Calculated properties

crystal & symmetry & system & theory & remark & result \\
\hline
Sc$_2$Ba$_2$O$_5$ & Ima2, orthorhombic & at 600 K & r2SCAN & - & a-axis phonon thermal conductivity κ$_{ph}$ 1.6 W/m·K; κ$_{lat}$ (b axis) 1.7 W/m·K; phonon thermal conductivity parallel to c 2.2 W/m·K \\
CrCuP$_2$S$_6$ & P2$_1$/c, monoclinic & at 600 K & r2SCAN+rVV10 & - & κ$_L$ 2.2 W/m·K; isotopically pure lattice thermal conductivity 2.2 W/m·K; lattice thermal conductivity including grain-boundary scattering (100 nm grains) 1.7 W/m·K; thermal diffusivity of the lattice 1.1 mm²/s; ρc_v 2.01 MJ/(m³ K); specific-heat-weighted anharmonic phonon linewidth in percent of frequency 3.2 \\
Rh$_2$CaB$_2$ & Fddd, orthorhombic & at 600 K & r2SCAN & metallic, and in good metals electrons carry most of the heat; by r2SCAN, their part is 19 W/(m K) at 300 K; the lattice part leaves out scattering by electrons, so may be too high & a-axis phonon thermal conductivity κ$_{ph}$ 6.3 W/m·K; κ$_{lat}$ (b axis) 7.0 W/m·K; phonon thermal conductivity parallel to c 6.4 W/m·K \\
pseudowollastonite-type BaGeO$_3$ & - & at 300 K & r2SCAN & - & κ$_L$ 2.4 W/m·K; isotopically pure lattice thermal conductivity 2.4 W/m·K; lattice thermal conductivity including grain-boundary scattering (100 nm grains) 1.7 W/m·K; thermal diffusivity of the lattice 1.3 mm²/s; ρc_v 1.78 MJ/(m³ K); specific-heat-weighted anharmonic phonon linewidth in percent of frequency 3.1 \\
MoMg$_3$O$_6$ & R3, rhombohedral & at 600 K & r2SCAN & - & κ$_L$ 3.5 W/m·K; isotopically pure lattice thermal conductivity 3.5 W/m·K; lattice thermal conductivity including grain-boundary scattering (100 nm grains) 2.9 W/m·K; thermal diffusivity of the lattice 0.95 mm²/s; ρc_v 3.63 MJ/(m³ K); specific-heat-weighted anharmonic phonon linewidth in percent of frequency 4.7 \\
Be$_5$Pt & F$\bar{4}$3m, cubic & at 600 K & r2SCAN & - & κ$_L$ 9.1 W/m·K; isotopically pure lattice thermal conductivity 9.1 W/m·K; lattice thermal conductivity including grain-boundary scattering (100 nm grains) 7.0 W/m·K; thermal diffusivity of the lattice 2.2 mm²/s; ρc_v 4.19 MJ/(m³ K); specific-heat-weighted anharmonic phonon linewidth in percent of frequency 1.8 \\
Cu$_2$BS$_3$ & Cc, monoclinic & at 300 K & r2SCAN & metallic, and in good metals electrons carry most of the heat; the lattice part leaves out scattering by electrons, so may be too high & a-axis phonon thermal conductivity κ$_{ph}$ 10 W/m·K; κ$_{lat}$ (b axis) 9.1 W/m·K; phonon thermal conductivity parallel to c 9.8 W/m·K \\
B20 PtAl & P213 & at 600 K & r2SCAN & metallic, and in good metals electrons carry most of the heat; by r2SCAN, their part is 32 W/(m K) at 300 K; the lattice part leaves out scattering by electrons, so may be too high & κ$_L$ 3.0 W/m·K; isotopically pure lattice thermal conductivity 3.0 W/m·K; lattice thermal conductivity including grain-boundary scattering (100 nm grains) 2.4 W/m·K; thermal diffusivity of the lattice 1.1 mm²/s; ρc_v 2.79 MJ/(m³ K); specific-heat-weighted anharmonic phonon linewidth in percent of frequency 2.7 \\
Ti$_3$GeO$_8$ & C222, orthorhombic & at 300 K & r2SCAN & - & a-axis phonon thermal conductivity κ$_{ph}$ 13 W/m·K; κ$_{lat}$ (b axis) 8.9 W/m·K; phonon thermal conductivity parallel to c 13 W/m·K \\
YPtSb & F-43m & at 600 K & r2SCAN & - & κ$_L$ 2.0 W/m·K; isotopically pure lattice thermal conductivity 2.0 W/m·K; lattice thermal conductivity including grain-boundary scattering (100 nm grains) 1.5 W/m·K; thermal diffusivity of the lattice 1.1 mm²/s; ρc_v 1.73 MJ/(m³ K); specific-heat-weighted anharmonic phonon linewidth in percent of frequency 2.8 \\
ordered BaSe$_{0.5}$S$_{0.5}$ & R$\bar{3}$m, rhombohedral & at 600 K & r2SCAN+rVV10 & - & κ$_L$ 2.5 W/m·K; isotopically pure lattice thermal conductivity 2.5 W/m·K; lattice thermal conductivity including grain-boundary scattering (100 nm grains) 1.9 W/m·K; thermal diffusivity of the lattice 2.1 mm²/s; ρc_v 1.20 MJ/(m³ K); specific-heat-weighted anharmonic phonon linewidth in percent of frequency 4.1 \\
TaCu$_3$TeS$_3$ & R3m, rhombohedral & at 300 K & r2SCAN & - & κ$_L$ 4.3 W/m·K; isotopically pure lattice thermal conductivity 4.4 W/m·K; lattice thermal conductivity including grain-boundary scattering (100 nm grains) 2.5 W/m·K; thermal diffusivity of the lattice 2.5 mm²/s; ρc_v 1.73 MJ/(m³ K); specific-heat-weighted anharmonic phonon linewidth in percent of frequency 2.1 \\